First-principles data

BEEF-vdW predicts that neutral antisite Pd on the Mg sublattice in SrMgPdZn (R3m, #160) (supercell size: 32 atoms) has a density of states within about 0.4 eV of the Fermi energy of 0.466 states/eV per atom.

HSE06 predicts that a N dopant on an O site (site 1 of 24) in K4H4Se2Mo5O23 (C2, #5) (1 of 46 replaced) has a theoretical largest gap near EF of 3.837 eV, a theoretical energy gap between occupied and unoccupied states of 3.837 eV, a total magnetic moment per cell of 1 μ_B and a maximum spin magnetic moment on a single atom of 0.322 μ_B.

LDA gives LaAg2Sn2 (I4/mmm, #139) a density of states within about 0.2 eV of the Fermi energy of 0.262 states/eV per atom.

r2SCAN predicts that alpha-GeTe has a length of lattice vector a of 4.187 Å and a lattice parameter c of 11.07 Å. When it is measured, a = 4.19, c = 10.6 Å (rhombohedrally distorted NaCl type).

rigid-ion Morse (force field) gives Sr2SiO4(010) surface (Fddd, #70) (12.7 Å thick) a surface formation energy of 0.92 J/m^2.

r2SCAN predicts that In2Te(110) surface (C2/m, #12) (12.4 Å thick) has a work function φ of 4.24 eV.

HSE06 gives MgCrO3(10-11) surface (R-3, #148) (8.2 Å thick) a theoretical band gap Eg of 1.19 eV.

MS-PBEl predicts that neutral antisite Tc on the Tl sublattice in Tl2TcCl6 (Fm-3m, #225) (36-atom host supercell, chemical potentials taken from the elemental phases) (remark: doubtful: it includes the strain energy of another functional's geometry) has a defect formation enthalpy ΔHf of 7.12 eV.